Compound  Space group  Case  Method  Remark  Result
amorphous In-Ga-Zn oxide (In:Ga:Zn = 1:1:2)  -  O atom (bonded to 4 Zn; 3.57 Å from the defect) at an O vacancy holding one H (charge -1; as H on metal; the missing O was bonded to 2 In and 2 Zn; nearest metals In at 1.7 Å, Zn at 1.9 Å, Zn at 2.0 Å, Zn at 2.6 Å and Zn at 3.3 Å)  HSE06 on r2SCAN geometries  such values missed their lab check; a learned potential made the glass; it may ionize in a larger cell; metals trap two of the electrons, and in HSE06 such forms are almost never as stable as charge +1; includes a lasting rearrangement of the glass  ¹⁷O NMR quadrupolar coupling parameter C_Q 3.70 MHz
gaseous SnF4  -  name: tin tetrafluoride  ωB97M-V without VV10//ωB97X-D3(BJ)  -  electric dipole moment 0.01 D
gas-phase reaction [Mg(OMe)2]2 → 2 Mg(OMe)2  -  -  a collision-limit estimate on CCSD(T)//PBE0-D3(BJ)  not checked against measurements  upper bound on log10(k∞/s⁻¹) at 200 °C -14.8; upper bound on log10(k∞/s⁻¹) at 300 °C -9.4; upper bound on log10(k∞/s⁻¹) at 400 °C -5.6
nitrogen-deficient layered hexagonal Al₀.₆₇Sc₀.₃₃N (no buckling allowed) with Zn at a cation fraction of 6.25% compensated by vacancies at 2.08% of the nitrogen positions  -  σ = 0, single SQS configuration, Al₂₉Sc₁₆Zn₃N₄₇  r2SCAN+rVV10  -  volume per cation site 22.04 Å³; unit-cell c/a ratio 1.243
Li₂IrGa  F4̄3m, cubic  geometry optimized at the r²SCAN level  r2SCAN + SOC + Boltzmann transport with a constant mean free path  the same calculation in r2SCAN missed its lab check; the mean Hall coefficient's sign depends on the scattering that is assumed  ordinary RH at 295 K (low-field limit, negative if electron-like) -0.663 ×10⁻¹⁰ m³/C
hafnium zirconate  Pc, monoclinic  Ga incorporated on the Hf sublattice, polar orthorhombic phase, Hf and Zr in alternate (001) planes, charge -2, spin 1/2, about C1 symmetry, nucleus: Zr with 7 O at 2.01 to 2.29 Å, 3.46 Å from the atom with the most spin  DD-PBE0 on HSE06 geometries  this charge is never the stable one; the isotropic part lacks core polarization  axial hyperfine parameter b of ⁹¹Zr (defined by A∥ = a + 2b) -0.63 MHz
bare silicon (001) wafer surface, 2×1 reconstructed  -  reaction PH3(g) → PH2* + H* (dissociative adsorption; PH2 goes to the Si atom and H to the As atom) at the two atoms of one dimer (bare Si and bare As), surface cell area 2.36 nm²  HSE06-D3(BJ)//r2SCAN+rVV10  not checked against measurements; its electronic state is in doubt  energy of the product relative to the separated reactants -1.17 eV
gas-phase reaction Ti(NMe2)4 + SiH4 → TiH(NMe2)3 + SiH3(NMe2)  -  -  ωB97M(2)//PBE0-D3(BJ)  not checked against measurements  ΔrH(298 K) 55.3 kJ/mol
Si(100)-(2×1), with one F on each dimer atom  -  etch step (*Si)2(*SiF)Si• + Cl2(g) → (*Si)2(*SiF)SiCl + Cl(g) (the dangling bond taking Cl from Cl2), 1.18 nm² cell  rev-vdW-DF2//r2SCAN+rVV10  not checked against measurements; other bonds change too; the path was followed in a higher electronic state; without the halogen atom's spin-orbit coupling  reaction energy before product desorption, relative to the separated reactants -3.19 eV
elementary step Ta(NH₂)Br* → Ta(HBr)(NH)* on the N termination of ε-TaN(101̄1)  -  -  RPBE//rev-vdW-DF2  only an estimate, as no saddle converged  activation energy from the adsorbed reactant 2.69 eV
oxygen vacancy near the a-Al₂O₃/a-In₃GaZn₂O₈ interface  -  distance to interface 1 = 3.3 Å, in a-Al₂O₃, Al coordination number 4, EF − E_VBM(a-In₃GaZn₂O₈) = 0, μ from the O₂ molecule  hybrid DFT (HSE06)  one site in one model; not converged with the cell's size; a lower structure may be missing; not checked against measurements  formation energy for a defect charge of +2 -0.81 eV
gas-phase dissociative ionization e⁻ + WO(OMe) → W(OMe) + O⁺ + 2 e⁻  -  -  r2SCAN-D4//ωB97X-D3(BJ)  not checked against measurements; a ground state's spin is unsure  thermodynamic energy threshold E_thr at 0 K 21.84 eV
gas-phase formation of TaHF₄ and Al(CH₃)₂F from TaF₅ and AlH(CH₃)₂ via ligand exchange  -  -  collision theory for hard spheres 5 Å across  not checked against measurements; no saddle was found, and the real rate may be far lower; the pair may be trapped as a complex  upper bound on log10(k∞/cm³ molecule⁻¹ s⁻¹) at 100 °C -9.5; upper bound on log10(k∞/cm³ molecule⁻¹ s⁻¹) at 200 °C -9.4; upper bound on log10(k∞/cm³ molecule⁻¹ s⁻¹) at 300 °C -9.4; upper bound on log10(k∞/cm³ molecule⁻¹ s⁻¹) at 400 °C -9.4
symmetric tilt grain boundary in hcp Re with tilt axis [12̄10] and grain boundary plane (101̄1)  -  -  DFT (r2SCAN)  this method missed its lab check  grain boundary energy 0.353 J m-2; Vxs/A 0.03 angstrom
Ge (Fd-3m) with Al on 3.12% of the Ge sites (1.4×10²¹ cm⁻³)  -  periodic array of neutral dopants, at the undoped r2SCAN lattice, no spin-orbit coupling, conduction band edge taken at L  HSE06 on r2SCAN geometries  this method missed its lab check  upward shift of the absorption onset energy (pristine host, same hole density, uniform neutralising background) 0.869 eV; Drude effective mass of the pure host with as many valence-band holes on a homogeneous negative background 0.317 m_0; bare plasma frequency ωp of the pristine host at equal hole density in a uniform neutralising background 2.44 eV
gas-phase abstraction reaction of H atoms with WF₅ to give WF₄ and HF  -  -  transition-state theory with Eckart tunneling on r2SCAN-D4//ωB97X-D3(BJ)  not checked against measurements; spin-contaminated; strong spin-orbit coupling is left out  log10 of the bimolecular rate constant in cm³/(molecule·s) at 100 °C (high-pressure limit) -15.6; log10 of the bimolecular rate constant in cm³/(molecule·s) at 200 °C (high-pressure limit) -14.9; log10 of the bimolecular rate constant in cm³/(molecule·s) at 300 °C (high-pressure limit) -14.4; log10 of the bimolecular rate constant in cm³/(molecule·s) at 400 °C (high-pressure limit) -14.0